First-principles data

compound & symmetry & case & functional & E_vac − EF [eV] \\
\hline
PdCd & P4/mmm & (101) surface & r2SCAN & 4.47 \\
PdBi2 & Pnnm & (110) surface & r2SCAN & 4.00 \\
Ca₃NTe (110) surface & No. 221 & - & r2SCAN & 2.92 \\
CuNiAs₂ (011̄2) surface & No. 164 & without spin polarization & r2SCAN & 4.92 \\
Ca2NiSi3 & Fmmm & (010) surface, no spin & r2SCAN & 1.93 \\
Zr₃Mg₂N₅ (203̄) surface & No. 12 & - & r2SCAN & 2.37 \\
ZrTaRu2 & Fm-3m & (331) surface & r2SCAN & 3.72 \\
Ba₅Ge₃ (001) surface & No. 140 & - & r2SCAN & 3.00 \\
AlAgTa (001) surface & No. 10 & - & r2SCAN & 4.33 \\
Ga₂ZnZr (211) surface & No. 123 & - & r2SCAN & 4.01 \\
Th4Ge3Bi & R-3m & (01-18) surface & r²SCAN+rVV10 & 3.69 \\
PtCoP (120) surface & No. 31 & without spin polarization & r2SCAN & 5.02 \\
Al₁₃Mo₅ (115) surface & No. 12 & - & r2SCAN & 4.40 \\
Al₃Ni₄Ge (211) surface & No. 229 & without spin polarization & LDA & 4.79 \\
Ti₅CN₄ (001) surface & No. 87 & - & r2SCAN & 2.96 \\
AlGa₂Zr (211) surface & No. 123 & - & r2SCAN & 4.13 \\
C14 HfAl2 & P63/mmc & (10-10) surface & r2SCAN & 3.93 \\
OsNbTi₄ (010) surface & No. 12 & - & r2SCAN & 4.30 \\
Cu₄Ba₃P₂ (101̄2) surface & No. 164 & - & r²SCAN+rVV10 & 2.32 \\
CsSc2ZrTe2 & P4/mmm & (001) surface & PBEsol & 1.92 \\
Ta₄Co₂Se₁₃ (403̄) surface & No. 12 & without spin polarization & r²SCAN+rVV10 & 5.05 \\
Ga₂InTi₆ (101̄) surface & No. 12 & - & r2SCAN & 4.14 \\
Fe4Ni5Al10 & I4/m & (120) surface & r2SCAN & 4.70 \\
AlPd₄ (121) surface & No. 87 & - & r2SCAN & 4.91 \\